First-principles data

[HSE] Pb3Sn2SeTe4 (I4mm), +2.4% uniaxial strain along [100]: theoretical smallest direct gap = 0.562 eV, energy relative to the unstrained cell = 3.102 meV/atom, uniaxial stress, positive in tension = 1.257 GPa
[HSE] AlBN2 (Pm), +2% [100] uniaxial strain: theoretical smallest direct gap = 4.276 eV
[r2SCAN+rVV10] SnCdTe2 (P3m1), ε_biax = +3% in the (0001) plane: theoretical smallest direct gap = 0.180 eV
[HSE] ordered Ga0.8Al0.2Sb (Imm2): theoretical smallest direct gap = 0.994 eV [expt.: Ga0.8Al0.2Sb (alloy, F-43m): band gap = 0.94 eV (300 K, cast ingot, p-type 8.6e17 to 2.8e18 cm-3, optical)]
[HSE] Al6BP7 (R3m): theoretical smallest direct gap = 1.822 eV, hole mass (harmonic mean over directions) = 0.387 m_e
[GGA-PBEsol] Pb2MgSnTe4 (R-3m): theoretical smallest direct gap = 0.445 eV
[HSE] BaSrAuAs (F-43m): theoretical smallest direct gap = 1.286 eV
[mBJ] Sn3ZnO4 (Pm): theoretical smallest direct gap = 1.790 eV
[r2SCANh] ordered Sc0.5In0.5N (P3m1): theoretical smallest direct gap = 2.400 eV
[HSE] Zn2PN3 (Cmc2_1), ε_biax = +1% in the (010) plane: theoretical smallest direct gap = 4.893 eV
[r2SCAN+D4] Be4Se3O (P-43m): theoretical smallest direct gap = 2.182 eV
[HSE06+D3] SO2Cl2 (sulfuryl chloride) (Fdd2), external pressure of 4 GPa (remark: doubtful: it relaxed to a cell whose proportions differ from the given one's by over 8%): theoretical smallest direct gap = 5.928 eV